KCrSe (P4/nmm) was studied in r2SCAN+rVV10, where its net spin moment equals 0.00 μB/atom.
Within r2SCAN+rVV10, Cs3NaPb8O18 (R-3m) is found to have a net spin moment of 0.00 μB/atom.
Within r2SCAN meta-GGA, CuTaMoO6 (R3) is found to have a net spin moment of 0.00 μB/atom.
Within r2SCAN meta-GGA, hexagonal PaBeSi (P6$_3$/mmc, No. 194) (remark: the magnetic order is undecided) is found to have a net spin moment of 0.23 μB/atom.